DFT results

We ran DFT-PBEsol on the (001) surface of rocksalt potassium chloride (9.3 Å film) and found that its surface energy is 0.13 J/m2. In the lab, the (001) surface of KCl (Fm-3m) shows a surface energy of 0.11 J/m² (single crystal, (001) face, 298 K, in air, cleavage).
When the (010) surface of orthorhombic vanadium pentoxide (Pmmn, no. 59) (11.6 Å film) is calculated with DFT-PBEsol, the surface energy is 0.69 J/m2.
We ran PET-MAD-S 1.6+D3(BJ) (machine-learned potential) on the (010) surface of GaB2N2As (Cm) (9.1 Å film) (remark: doubtful: the cells may differ in a second way, such as a distortion that only some of them made, so their differences needn't come from the stated change) and found that its surface energy is -0.57 J/m2.
We ran DFT-PBE on the (010) surface of Mo2 Nb2 W1 (Fmm2, no. 42) (4.6 Å film) and found that its surface energy is 2.58 J/m2.
When the (110) surface of Mo2 W1 (I4/mmm, no. 139) (6.6 Å film) is calculated with PET-OMat-S (machine-learned potential), the surface energy is 2.97 J/m2.
We ran MS2 on the (0001) surface of dhcp copper (14.7 Å film) (remark: doubtful: it includes the strain energy of another functional's geometry) and found that its surface energy is 1.66 J/m2. When Cu (Fm-3m) is measured, the mean surface energy is 1.65 J/m².
When the (100) surface of ε-Cu3Sn (Pmmn, no. 59) (6.4 Å film) is calculated with DFT-PBEsol, the surface energy is 1.11 J/m2.
We ran PET-OMAD-S (machine-learned potential) on the (100) surface of Hf1 Si2 Zr1 (Pmn21, no. 31) (7.5 Å film) and found that its surface energy is 2.00 J/m2.
When the (110) surface of CuSnP2 (I-42d) (5.9 Å film) is calculated with DFT (LDA) (remark: doubtful: it includes the strain energy of another functional's geometry), the surface energy is 0.92 J/m2.
We ran PET-MAD-S 1.6 (machine-learned potential) on the (10-10) surface of Li1 Mg2 (R32, no. 155) (7.9 Å film) and found that its surface energy is 0.74 J/m2.
When the (110) surface of Eu2 S1 Te1 (P4/mmm, no. 123) (6.2 Å film) is calculated with DFT-PBE, the surface energy is 0.29 J/m2.
When the (110) surface of TiAl (titanium aluminide) (Pmmm, no. 47) (9.5 Å film) is calculated with AM05 (remark: doubtful: it includes the strain energy of another functional's geometry), the surface energy is 1.71 J/m2.
We ran DFT-PBEsol on the (100) surface of rutile VO2 (P42/mnm) (11.3 Å film) and found that its surface energy is 0.71 J/m2.
We ran DFT-PBEsol on the (10-10) surface of C1 Hf1 N2 Nb2 (P-3m1, no. 164) (8.2 Å film) and found that its surface energy is 2.65 J/m2.
When the (001) surface of face-centered cubic lithium (6.5 Å film) is calculated with DFT-PBEsol, the surface energy is 0.51 J/m2.
We ran SCAN on the (010) surface of Al2 As1 Ga3 Sb4 (Cm, no. 8) (8.6 Å film) (remark: doubtful: it includes the strain energy of another functional's geometry) and found that its surface energy is 0.63 J/m2.
When the (11-20) surface of Au1 Ni1 Sb2 (P-3m1, no. 164) (8.4 Å film) is calculated with PET-OMat-S (machine-learned potential), the surface energy is 0.63 J/m2.
We ran SCAN on the (10-10) surface of Cd1 Pb1 S2 (R-3m, no. 166) (4.6 Å film) (remark: doubtful: it includes the strain energy of another functional's geometry) and found that its surface energy is 0.39 J/m2.
We ran PET-OMat-S (machine-learned potential) on the (110) surface of Mo1 Re1 S2 Te2 (Imm2, no. 44) (5.0 Å film) and found that its surface energy is 0.55 J/m2.
When the (010) surface of ScZrGa2Ge2 (Amm2) (9.7 Å film) is calculated with DFT-PBEsol, the surface energy is 1.38 J/m2.
We ran DFT-PBEsol on the (001) surface of rocksalt thorium mononitride (12.8 Å film) and found that its surface energy is 1.35 J/m2.
We ran CHGNet 0.3.0 (machine-learned potential) on the (110) surface of zinc-blende InP (F-43m) (8.3 Å film) and found that its surface energy is 0.20 J/m2. Experimentally, the (110) surface of InP (F-43m) has a surface energy of 0.86 J/m² ((110) face, fracture surface energy).
We ran DFT-PBEsol on the (11-20) surface of Al1 As1 Ga3 P3 (R3m, no. 160) (9.7 Å film) and found that its surface energy is 0.84 J/m2.
We ran DFT (LDA) on the (10-10) surface of C3 Nb1 Ta2 (P-3m1, no. 164) (8.2 Å film) (remark: doubtful: it includes the strain energy of another functional's geometry) and found that its surface energy is 3.79 J/m2.
We ran DFT-r2SCAN on the (101) surface of CoSn2 (I4/mcm) (6.1 Å film) and found that its surface energy is 0.79 J/m2.
We ran DFT-r2SCAN on the (100) surface of Ge2 Pd1 Ru1 (P21, no. 4) (9.7 Å film) (remark: doubtful: it includes the strain energy of another functional's geometry) and found that its surface energy is 0.93 J/m2.
When the (100) surface of Pb3Cd2Te5 (C2/m) (6.4 Å film) is calculated with DFT-PBE (remark: doubtful: it includes the strain energy of another functional's geometry), the surface energy is 0.39 J/m2.
When the (10-10) surface of hexagonal cadmium sulfide (14.6 Å film) is calculated with Stillinger-Weber (force field), the surface energy is 0.80 J/m2.
We ran rev-vdW-DF2 on the (100) surface of Co2 Si2 Zr1 (I4/mmm, no. 139) (9.3 Å film) (remark: doubtful: it includes the strain energy of another functional's geometry) and found that its surface energy is 2.87 J/m2.
We ran SevenNet-l3i5 (machine-learned potential) on the (010) surface of Ge2 Ni1 Pd1 (Pmc21, no. 26) (6.0 Å film) and found that its surface energy is 1.34 J/m2.
We ran DFT-PBE on the (11-20) surface of Se2 Te3 Zn5 (R3m, no. 160) (6.4 Å film) and found that its surface energy is 0.26 J/m2.
We ran RPBE on the (110) surface of Mo1 Nb1 (Pm-3m, no. 221) (11.4 Å film) (remark: doubtful: it includes the strain energy of another functional's geometry) and found that its surface energy is 2.51 J/m2.